Computed values

PW91 run on NbCu in P63/mmc finished: calculated band gap = 0.00 eV